Simulation summary

- rhombohedral scandium aluminate in R3m: r²SCAN directionally averaged hole effective mass (harmonic mean) 1.023 m₀
- tetragonal ClCsHK in P4mm, +1.2% axial strain in the [001] direction: DFT-LDA (remark: doubtful) directionally averaged hole effective mass (harmonic mean) 1.062 m₀